HSE06 ΔSCF on r2SCAN geometries gives the nearest metal to an H on metal at interstitial H (charge -1) in non-crystalline Ga2O3 (remark: not checked against measurements; a learned potential made the glass; some sites aren't minima in HSE06; some sites include a lasting rearrangement of the glass; most sites probably have a lower form) a Ga 2p binding energy shift scatter (1σ, 16 sites where the selected atom is Ga) of 0.28 eV.
r2SCAN ΔSCF predicts that the metal atom (of those within 4 Å) whose 1s level changes most at interstitial H (charge +1) in InGaZnO4 (amorphous, low density, 4.75 g/cm³) (remark: not checked against measurements; a learned potential made the glass; some sites include a lasting rearrangement of the glass) has a Ga 2p binding energy shift scatter (1σ, 10 sites where the selected atom is Ga) of 0.40 eV and an In 3d binding energy shift scatter (1σ, 11 sites where the selected atom is In) of 0.22 eV.